First-principles data

With r2SCAN+rVV10, we obtain for Li3TlTiSe4 in Pnma a formation energy of -1.19 eV per atom.
Calculations on Ba2Ta2O7 in No. 63 with r2SCAN+rVV10 yield a formation energy of -3.35 eV per atom.
With r2SCAN meta-GGA, we obtain for PbMg3Ti4O12 in No. 148 a formation energy of -3.06 eV per atom.
With HSEsol, we obtain for La3MnW5ReO24 in No. 1 a formation energy of -2.48 eV per atom.
With r2SCAN meta-GGA, we obtain for Ta2CoNiGe2 in Pmn21 a formation energy of -0.40 eV per atom.
Calculations on SrTa2O6 (strontium metatantalate) in No. 123 with r2SCAN meta-GGA yield a formation energy of -3.27 eV per atom.
Calculations on Tl2WO4 (thallium tungstate) in No. 5 with r2SCAN+rVV10 yield a formation energy of -1.76 eV per atom. When Tl2WO4 (phase not stated) is measured, the formation enthalpy is -1159 kJ/mol, or -1.716 eV/atom (298 K).
With DFT (PBEsol), we obtain for TiNbMo in P3m1 a formation energy of -0.07 eV per atom.
With DFT (PBEsol), we obtain for Sc3CO2 in No. 12 a formation energy of -2.42 eV per atom.
Calculations on AlF (aluminum monofluoride) in No. 216 with r2SCAN meta-GGA yield a formation energy of -0.96 eV per atom.
With r2SCAN meta-GGA, we obtain for CsCuZnTe2 in No. 119 a formation energy of -0.67 eV per atom.
Calculations on Bi2CrO4(SeO4)2 in C2/c with r2SCAN+rVV10 yield a formation energy of -1.17 eV per atom.
Calculations on Nb5MoSb2 in No. 115 with r2SCAN meta-GGA yield a formation energy of -0.32 eV per atom.
With r2SCAN meta-GGA, we obtain for NaY3SiS7 in No. 173 a formation energy of -1.85 eV per atom.
Calculations on Ge20Sb3I4 in No. 223 with r2SCAN+rVV10 yield a formation energy of -0.04 eV per atom.
Calculations on CsMgAs in No. 129 with r2SCAN+rVV10 yield a formation energy of -0.86 eV per atom.